First-principles data

When the initial uptake of (1,3-cyclohexadiene)(p-cymene)ruthenium after the inhibitor aniline (100 Pa; a layer with a one-molecule gap in each cell wherever it stays) on bare Ru(0001) versus methylated amorphous SiO2 (a model of SiOCH), with 2.8 Si-CH3 and 1.4 OH per nm² (precursor at 10 Pa) is calculated with transition-state theory on r2SCAN+rVV10 (no better than guessing on published processes) (remark: this method missed its lab check on sticking probabilities; first steps on ideal surfaces, not a film's selectivity; one patch of a glass that a learned potential made; the limits are for a further step that takes 1 s or no time; the slab may have a lower form; this approach missed its lab check on selectivity; uptake on Ru(0001) may be too high; uptake on SiOCH is rough), the lower bound on the orders of magnitude by which uptake is faster on Ru(0001) than on SiOCH at 150 °C is 8.4, the lower bound on the orders of magnitude by which uptake is faster on Ru(0001) than on SiOCH at 250 °C is 8.2, the lower bound on the orders of magnitude by which uptake is faster on Ru(0001) than on SiOCH at 350 °C is 8.0, the upper limit of log10 of the uptake rate on Ru(0001) over that on SiOCH at 150 °C is 13.7, the upper limit of log10 of the uptake rate on Ru(0001) over that on SiOCH at 250 °C is 15.0 and the upper limit of log10 of the uptake rate on Ru(0001) over that on SiOCH at 350 °C is 15.8.